At the B3LYP-D4/C-PCM level, the second intermediate in the aqueous cleavage of the In-N bond of InCl2(H2O)-NHIn(OH)2(H2O) (a cluster model of InN) by H3PO4 (3 further explicit waters, etchant at 1 mol/L, a path on which the metal first binds the new group; at this point: with the bond whole and a new group other than water on the metal) shows an In–N_LG distance (LG: leaving group) of 2.228 Å.

According to B3LYP-D4/C-PCM, INT2 for In–N cleavage by H3PO4 in the InN cluster model In(OH)2(H2O)-NH2 in aqueous solution (3 further explicit waters, etchant at 1 mol/L, a path on which the metal first binds the new group; at this point: with the bond whole and a new group other than water on the metal) has an In–N_LG distance (LG: leaving group) of 2.239 Å.